Q: What does r²SCAN+rVV10 give for the band of the Si-O stretch of OH bonded to Si (mixed with the bend of OH bonded to Si; the lower in wavenumber of 2 such; one mode per cell) at the reacting site after the step O-HfCl3* + H2O → O-HfCl2(OH)* + HCl (earlier: HfCl4 binds at O-H and loses Cl as HCl) on α-cristobalite SiO2(101) with 4.9 single silanols per nm² (1.6 nm² cell) (remark: not checked against measurements; the product may have lower forms)?
A: The out-of-plane IR intensity per cell is 65 km/mol.